DFT (PBEsol) gives FeAsS [P21/c] (-2.25% biaxial strain in the (001) plane) (remark: doubtful) a hole effective mass (harmonic mean over directions) of 1.477 m₀ and an E_strained − E_unstrained of 19.45 meV per atom.